Computed values

r²SCAN+rVV10 with HSE06 band edges run on cubic ScNiBi(110)/orthorhombic KO(010) heterointerface finished: band offset VBM(ScNiBi) − VBM(KO) = 3.00 eV, band offset CBM(ScNiBi) − CBM(KO) = -1.04 eV
r²SCAN+rVV10 with HSE06 band edges run on ferroelectric orthorhombic ZrO2(110)/monoclinic As2Se3(010) heterointerface finished: band offset VBM(ZrO2) − VBM(As2Se3) = -1.80 eV, band offset CBM(ZrO2) − CBM(As2Se3) = 1.73 eV